When PbGeS2 (Pmc21) (uniaxial [100] strain of -1%) is calculated with rev-vdW-DF2, the maximum first-shell bond length around sulfur is 2.496 angstrom and the average lateral strain is 0.412 %. When Sn2STe (Pm) ((010) plane strained biaxially by +0.75%) is calculated with DFT (PBEsol), the maximum first-shell bond length around sulfur is 2.727 angstrom and the relative change in the (010) interplanar spacing is -0.482 %. When FeVP2S6 (C2) ((001) plane strained biaxially by +2%) is calculated with rVV10, the maximum first-shell bond length around sulfur is 2.096 angstrom and the relative change in the (001) interplanar spacing is -1.051 %. We ran DFT (PBE) on wittichenite BiCu3S3 ((100) plane strained biaxially by -3.6%) and found that its maximum first-shell bond length around sulfur is 2.619 angstrom and its relative change in the (100) interplanar spacing is 3.577 %.